## CaCoSn2 [Cmcm]
r2SCAN results
elastic stiffness constant C44: 40.9 GPa
elastic stiffness constant C55: 68.1 GPa
elastic stiffness constant C66: 41.7 GPa

## Y4Ni4Al [C2/m, #12]
r2SCAN results
elastic stiffness constant C11: 101 GPa
elastic stiffness constant C12: 78.7 GPa
elastic stiffness constant C13: 73.5 GPa
elastic stiffness constant C22: 114 GPa
elastic stiffness constant C23: 88.8 GPa
elastic stiffness constant C33: 101 GPa

## HfZr2Pd4P4 [Pm]
r2SCAN results
elastic stiffness constant C11: 192 GPa
elastic stiffness constant C12: 110 GPa
elastic stiffness constant C13: 101 GPa
elastic stiffness constant C22: 232 GPa
elastic stiffness constant C23: 118 GPa
elastic stiffness constant C33: 275 GPa

## rhombohedral CrCl3 [R-3, #148]
r2SCAN+U+rVV10 results
elastic stiffness constant C11: 75.9 GPa
elastic stiffness constant C12: 21.2 GPa
elastic stiffness constant C13: 5.9 GPa
elastic stiffness constant C33: 27.6 GPa
elastic stiffness constant C44: 6.2 GPa
elastic stiffness constant C14: -0.1 GPa

## LaYO3 [P2_1/m, #11]
r2SCAN results
elastic stiffness constant C44: 64.1 GPa
elastic stiffness constant C55: 18.3 GPa
elastic stiffness constant C66: 39.5 GPa
elastic stiffness constant C15: 6.4 GPa
elastic stiffness constant C25: 2.7 GPa
elastic stiffness constant C35: 15.4 GPa

## molybdomenite (PbSeO3)
r2SCAN results
elastic stiffness constant C11: 78.9 GPa
elastic stiffness constant C12: 30.4 GPa
elastic stiffness constant C13: 29.9 GPa
elastic stiffness constant C22: 88.3 GPa
elastic stiffness constant C23: 21.7 GPa
elastic stiffness constant C33: 83.5 GPa

## PtCu6Ag [P4/mmm, #123]
r2SCAN results
elastic stiffness constant C11: 211 GPa
elastic stiffness constant C12: 137 GPa
elastic stiffness constant C13: 143 GPa
elastic stiffness constant C33: 206 GPa
elastic stiffness constant C44: 90.7 GPa
elastic stiffness constant C66: 84.8 GPa

## Ta6Nb3Mo [P21/m]
r2SCAN results
elastic stiffness constant C46: -7.8 GPa